Q: What does PBE+D3(BJ) give for a two-dimensional (2D) nanosheet of trigonal GaScO3 (gallium scandium oxide) (P3m1) (number of layers: 2)?
A: The cleaving energy is 0.93 J/m2.